Calculated properties

bare W(110) surface versus an amorphous Si₃N₄ surface with 4.3 NH₂ per nm² and 4.3 NH per nm², initial uptake of dicarbonyl(methylcyclopentadienyl)(nitrosyl)molybdenum after the inhibitor acetylacetone (enol) (100 Pa; a layer with a one-molecule gap in each cell wherever it stays), precursor gas at 10 Pa | transition-state theory on rev-vdW-DF2//r2SCAN+rVV10 (no better than guessing on published processes) (remark: this method missed its lab check on sticking probabilities; first steps on ideal surfaces, not a film's selectivity; one patch of a glass that a learned potential made; the slab has a lower form; this approach missed its lab check on selectivity; uptake on W(110) may be too high) | log10 of the uptake rate ratio of W(110) to Si₃N₄ at 150 °C: 12.9 | log10 of the uptake rate ratio of W(110) to Si₃N₄ at 250 °C: 11.5 | log10 of the uptake rate ratio of W(110) to Si₃N₄ at 350 °C: 10.5